Simulation summary

When a defect pair of a Zn substitutional on Sn and a Ta substitutional on Sn in rutile tin dioxide (P42/mnm) (charge +1, spin 1, about C1 symmetry, nucleus: Sn with 6 O at 2.02 to 2.19 Å, 4.93 Å from the atom with the most spin) is calculated with HSE06 hybrid DFT (remark: the isotropic part lacks core polarization), the tin-119 hyperfine tensor eigenvalue with the smallest absolute value is 65.1 MHz, the principal ¹¹⁹Sn hyperfine coupling constant of intermediate magnitude is 67.9 MHz and the principal ¹¹⁹Sn hyperfine coupling constant of largest magnitude is 75.7 MHz.